Simulation summary

* amorphous InGaZnO₄, O atom (bonded to 2 In and 1 Zn; 2.59 Å from the defect) at interstitial H (charge -1; as H on metal; nearest metals Zn at 1.6 Å, In at 2.0 Å, Zn at 2.5 Å, Zn at 2.5 Å and Ga at 3.0 Å): LAK on r2SCAN geometries (remark: such values missed their lab check; a learned potential made the glass; usually not the lowest form at this charge) quadrupole coupling C_Q of ¹⁷O 4.17 MHz
* oxygen vacancy in amorphous indium–gallium–zinc oxide (In:Ga:Zn atomic ratio 2:1:1), S8 (171-atom structural model): HSE06 (relaxed in HSE06) + transition-state theory with r2SCAN prefactors (remark: a learned potential made the glass; not checked against measurements) log10 of the defect's diffusivity in cm²/s (at 100 °C, Fermi level at the conduction band minimum, with trapping at charge 0) -23.4, log10 of the defect's diffusivity in cm²/s (at 200 °C, Fermi level at the conduction band minimum, with trapping at charge 0) -18.9, log10 of the defect's diffusivity in cm²/s (at 300 °C, Fermi level at the conduction band minimum, with trapping at charge 0) -16.0
* AlCl₃ on (2×1) Si₀.₅Ge₀.₅(100) with the dimer dangling bonds saturated by hydrogen, one H per dimer atom, not dissociated, surface concentration 0.82E14 cm-2: HSE06-D3//r2SCAN+rVV10 (remark: not checked against measurements; one random arrangement of the alloy) adsorption energy (against half a free Al2Cl6 molecule) -0.27 eV
* amorphous SiO₂ surface bearing 4.1 OH groups per nm², reaction O-H* + SiMe3(NEt2) → O-SiMe2(NEt2)* + CH4 (first ligand exchange), cell cross-section 1.45 nm² parallel to the surface: RPBE//r2SCAN+rVV10 (remark: not checked against measurements; one patch of a glass that a learned potential made) adsorption energy before reaction (negative if bound) 0.09 eV, reaction energy (from the separated reactants to the separated products) -1.13 eV, reaction energy (from the separated reactants to the separated products, at the best site found) -1.14 eV, reaction energy (from the separated reactants to the adsorbed products, before desorption) -1.01 eV, desorption energy of the gaseous product -0.12 eV
* isolated slab with 8 metal-atom layers built from bulk ferroelectric Pca21 Hf₀.₅Zr₀.₅O₂ in the (110) orientation, P along c, Hf and Zr ordered on alternate planes, Cl substituted for 1 O per 37 Å² on each face, 2 Cl per O removed: r2SCAN on r2SCAN+rVV10 geometries (remark: not checked against measurements) surface energy (mean of both faces, relative to the crystal and free HCl and H2O at 0 K) 0.58 J/m², energy relative to the bulk monoclinic (P21/c) phase and free HCl and H2O at 0 K 222.7 meV per cation, energy of the crystal that it was cut from relative to the bulk monoclinic (P21/c) phase 55.3 meV per cation, energy change from the bare film (per O replaced by 2 Cl, taking up HCl and giving off H2O, negative if favorable) -2.619 eV, magnitude of the difference between its faces' vacuum levels 0.00 eV
* decomposition of surface-bound SiOH to surface-bound OH and silicon adatom on Ru(0001): harmonic transition-state theory on rev-vdW-DF2 (remark: this method missed its lab check on barriers) log10 of the forward rate constant in s⁻¹ (200 °C) -2.5, log10 of the forward rate constant in s⁻¹ (300 °C) 0.0, log10 of the forward rate constant in s⁻¹ (400 °C) 1.7, log10 of the backward rate constant in s⁻¹ (300 °C, per site at unit coverages) 7.9
* amorphous phase of In-Ga-Zn-O with 1:3:6 cation stoichiometry, O atom (bonded to 3 Zn; 2.76 Å from the defect) at an O vacancy holding two H (charge +2; as one H on metal and a hydroxyl; the missing O was bonded to 1 In, 1 Ga and 1 Zn; nearest metals Ga at 2.1 Å, Zn at 2.5 Å, In at 2.7 Å, Zn at 3.3 Å and Ga at 3.5 Å): LAK on r2SCAN geometries (remark: such values missed their lab check; a learned potential made the glass) quadrupole coupling C_Q of ¹⁷O 4.20 MHz
* gaseous SiBrI3, name: bromotriiodosilane: PBE0-D3(BJ)//ωB97X-D3(BJ) (remark: not checked against measurements) adiabatic ionization energy (the cation is rearranged) 9.07 eV, vertical electron affinity 0.87 eV, adiabatic electron affinity 1.79 eV, anion vertical detachment energy 2.78 eV
* monoclinic ZrO2(010) between TiN(001) electrodes with 5.5 more O per nm², Ti atom (bonded to 1 O at 1.93 Å and 5 N at 2.06 to 2.24 Å; in the electrode's outer plane) in a stack: r²SCAN (remark: one small model of the interface) Bader charge of Ti (ground state) 2.04 e
* dangling bond on an N atom bonded to three Ga, near SiO₂/polar-Al₀.₂₅Ga₀.₇₅N interfaces, N-face Al₀.₂₅Ga₀.₇₅N(0001̄)/SiO₂, interface no. 2, 1.1 Å on the Al₀.₂₅Ga₀.₇₅N side: HSE06 (remark: one site in one model; this method failed its lab check on Si and SiC) vertical level above valence band of Al0.25Ga0.75N (charge 0 to -1) 2.75 eV, relaxation energy after the vertical transition (charge 0 to -1) 0.81 eV, vertical level above valence band of Al0.25Ga0.75N (charge -1 to 0) 1.18 eV, relaxation energy after the vertical transition (charge -1 to 0) 0.76 eV, mass-weighted displacement ΔQ between the charge states (0/-1) 2.2 amu^½ Å
* neutral Ar atom interacting with a neutral Rh atom in vacuum, lowest-lying state found, measured from the free-atom dissociation limit: scalar-relativistic Hartree-Fock (remark: not checked against measurements) interaction energy (2 Å apart) 3.029 eV, interaction energy (2.2 Å apart) 1.538 eV, interaction energy (2.4 Å apart) 0.843 eV, interaction energy (2.6 Å apart) 0.502 eV, interaction energy (2.8 Å apart) 0.321 eV, interaction energy (3 Å apart) 0.213 eV
* gas-phase reaction InH2(OEt) → InH + EtOH: ωB97M(2)//PBE0-D3(BJ) (remark: not checked against measurements) activation enthalpy at 298 K (one step) 185.0 kJ/mol
* H₂S adsorbed at the hydroxylated (001) surface of anatase TiO₂, with a terminal OH density of 4.7 nm⁻², not dissociated, surface concentration 0.78E14 cm-2: r2SCAN+rVV10 (remark: not checked against measurements; the real surface's reconstruction is left out) adsorption energy (negative if bound) -0.45 eV
* amorphous Al₂O₃ bearing 7.2 fluorine atoms per square nanometer, surface O atom (bonded to 3 Al; 2.3 Å below the surface's top heavy atom): r2SCAN on r2SCAN+rVV10 geometries (remark: one small patch, and a learned potential made the glass; the surface is metastable, as it has a lower form) Bader charge of O (ground state) -1.66 e, Bader charge of O (with the core hole, counting its charge) -0.93 e
* a-Si₃N₄ with 4.3 NH₂/nm² and 4.3 NH/nm², reaction [C5H7O2]* + Ru(dmpd)2 → dmpd* + [C5H7O2]Ru(dmpd) (Ru(dmpd)2 = bis(2,4-dimethylpentadienyl)ruthenium) at a full inhibitor layer of acetylacetone (enol) (bound by Hacac + NH2* → C5H7O2* + NH3; 3.4 per nm²), less one molecule per cell,, cell footprint 1.16 nm²: rev-vdW-DF2//r2SCAN+rVV10 (remark: not checked against measurements; from a constrained structure, not a true saddle; its edge-sharing tetrahedra may be unusually reactive; one patch of a glass that a learned potential made; the slab has a lower form) transition-state energy (relative to the separated reactants) 6.35 eV, activation barrier (from the adsorbed state) 7.15 eV
* reaction producing GaF₃(H₂O) plus Ga(OH)₃(H₂O) from Ga(OH)₂(OGaF₂(H₂O))(H₂O) and HF in aqueous medium, 1 mol dm⁻³ in pure water, undissociated forms, no explicit solvent: ωB97M-V/SMD//B3LYP-D4 (remark: checked against only a few measurements; the continuum hydrates HF too weakly) Gibbs energy of reaction at 25 °C 4.2 kJ/mol, electronic energy of reaction 20.6 kJ/mol
* β-carborundum, H interstitial, net charge -1 per defect, number density 1 x 10^20/cm^3, scattering by free charge carriers excluded: PBEsol (partly with r2SCAN force constants) + T-matrix and Boltzmann transport (remark: the same calculation in r2SCAN missed its lab check on dopants that give free carriers; the defect's scattering is probably a little low; may not be converged in the phonon mesh) lattice thermal conductivity at 300 K (free paths limited by boundaries to 20 nm) 32.4 W/(m K), lattice thermal conductivity at 300 K (free paths limited by boundaries to 100 nm) 80.2 W/(m K), lattice thermal conductivity at 300 K (free paths limited by boundaries to 1000 nm) 168 W/(m K)
* N on O's site in amorphous Ga-Zn oxide (Ga:Zn = 1:1), at an O site originally bonded to Ga at 1.83 Å, Ga at 1.84 Å, Zn at 1.98 Å: r²SCAN (remark: a learned potential made the glass; not checked against measurements, and a related check on crystals missed; a single hole may be bound too weakly; one site in one model; the holes would rather be in the valence band) effective correlation energy U 1.38 eV
* dissociative ionization of gaseous GeH₃Cl into GeH₂Cl + H⁺ + 2 e⁻ by electron impact: ωB97M-V//ωB97X-D3(BJ) (remark: not checked against measurements) thermochemical threshold energy at 0 K 16.93 eV
* neutral Y atom interacting with a neutral Pb atom in vacuum, lowest electronic state found, head-on collision, vs. center-of-mass energy: scalar-relativistic PBE0 (remark: not checked against measurements) distance of closest approach (at 300 eV) 0.990 Å, distance of closest approach (at 1000 eV) 0.737 Å, distance of closest approach (at 3000 eV) 0.535 Å
* C49 ZrSi2(001) / 4 atomic planes of hcp Ru(0001) / C49 ZrSi2(001) junction, stack listed bottom to top, 4:17:4 surface unit cells, maximum strain 2.5%, twist between close-packed rows of successive crystals 10° then 10°: PBEsol + Landauer transport (remark: the same calculation in r2SCAN missed its lab check on sharp joins of pure metals; an idealized interface; may not be converged) specific resistance 5.43 fΩ m², mean electron reflection probability 67.2 %, Landauer conductance per area 0.1238 ×10¹⁵ S/m²
* uncovered (110) face of molybdenum, C atom (bonded to H, 2 C and Hf; C-C 1.42 to 1.47 Å, C-Hf 2.47 Å) of intact adsorbed HfCp2Me2, adsorption density 0.89 nm⁻²: PBEsol ΔSCF on r2SCAN+rVV10 geometries (remark: its lab check passed, but had no case like this; partly dissociated, with a bond stretched by over 18%; at best metastable, as a reacted form is lower) core-level C 1s binding energy (from the Fermi level, calibrated to one measured line) 284.21 eV
* gaseous PFBr2, name: dibromofluorophosphine: PBE0-D3(BJ)//ωB97X-D3(BJ) vertical ionization energy 10.14 eV
* amorphous phase of In-Ga-Zn-O with 3:1:2 cation stoichiometry, O atom (neighbours Ga at 1.88 Å (which has 3 O), Zn at 1.96 Å (4 O), In at 2.24 Å (5 O), Zn at 2.31 Å (4 O); 2.24 Å from the defect) at an O vacancy (charge 0; the missing O was bonded to 2 In, 1 Ga and 1 Zn; nearest metals Ga at 1.5 Å, In at 1.9 Å, Zn at 2.0 Å, In at 2.6 Å and Ga at 3.0 Å), broadening of 1 eV, energy axis shifted so the ZnO peak matches experiment: r2SCAN with half a core hole (remark: not checked against measurements; a learned potential made the glass) peak cross-section of the O K-edge absorption (1st of 3 peaks) 1.02 Mb, peak cross-section of the O K-edge absorption (2nd of 3 peaks) 1.28 Mb, peak cross-section of the O K-edge absorption (3rd of 3 peaks) 0.55 Mb
* amorphous HfO2 with 6.7 F per nm², ligand transfer F* + SiHCl(CH3)2 → Cl* + SiHF(CH3)2, which hands Cl to a top Hf atom (originally bonded to 5 F and 1 O), 1.19 nm² cell: r2SCAN+rVV10 (remark: this method missed its lab check on barriers; a higher saddle may lie on the way; one patch of a glass that a learned potential made; the barrier may be largely the molecule's release from another site; the surface is metastable, as it has a lower form) activation barrier (from the adsorbed state) 1.04 eV, transition-state energy (relative to the separated reactants) 0.02 eV, reverse barrier (from the adsorbed products) 0.77 eV, overall barrier (largest rise from any state to a later one, desorption included) 1.04 eV
* bare Rh(111), adsorbed product of the step Hf(NMe2)4 → Hf(NMe2)3* + NMe2*, coverage 1.01 per nm²: r2SCAN on r2SCAN+rVV10 geometries (remark: the product may have lower forms) work function with the adsorbate 3.23 eV
* W (space group Im-3m), Co on W's site at the 1/2⟨111⟩ 71° mixed dislocation, Burgers vector 1/2⟨111⟩, line along ⟨111⟩, glide plane (110), one defect per 8.2 Å of line: RPBE on PBEsol geometries (remark: the same calculation in r2SCAN missed its lab check) binding energy to the dislocation (positive if they attract) 1.34 eV
* elemental silicon-I, complex formed by a substitutional Ga impurity and a substitutional Zn impurity, charge 0, spin 1/2, about Cs symmetry, nucleus: Ga with 3 Si at 2.36 to 2.38 Å, part of the defect, 4.12 Å from the atom with the most spin: r2SCAN on HSE06 geometries (remark: probably depends on the cell's size; the isotropic part lacks core polarization; in a test radical the isotropic part was over 25% off the all-electron value) isotropic ⁶⁹Ga hyperfine coupling a -11.0 MHz, axial ⁶⁹Ga hyperfine coupling b (A∥ = a + 2b) 6.61 MHz
* Li-Nb co-doped h-BN-like GaN (12.5% Li, 12.5% Nb of cation sites), constrained to be planar, stress-free, Ga₃₆Li₆Nb₆N₄₈ SQS supercell, one configuration: r²SCAN (remark: not checked against measurements) energy relative to the wurtzite phase 205.2 meV per formula unit
* amorphous Al2SiO5, reaction Si-O + NH3 → Si-NH2 + H-O of one molecule with one Si-O bond, mean over 3 typical bonds: rev-vdW-DF2 on r2SCAN+rVV10 geometries (remark: barely checked against measurements; a learned potential made the glass; probably about 0.2 eV too low, to judge by coupled cluster on molecules; the search is unsure in glasses with a metal; at some sites the attacked bond doesn't fully break; at some sites a higher saddle may lie on the way) transition-state energy (relative to the free gas and the empty glass) 2.22 eV
* Cu(C₃H₂O₄)₂(H₂O)³⁻ ion in water solution, T-shaped, singlet, ligand bound by 2 carboxyl O; ligand, in any protonation state: malonate: B3LYP-D4/C-PCM with no outer waters bond length from Cu to the ligand's carboxyl O 1.913 Å, bond length from Cu to water 2.435 Å
* AbC AcB-stacked antiparallel bilayer PtSe₂, registry given bottom first, anions in caps, applied Ez = D/ε0 with z pointing up, frozen ions, vacuum potential offset is upper side minus lower side, applied ramp subtracted: LDA (remark: not checked against measurements) electrostatic potential step at 2 V/nm 2087.3 mV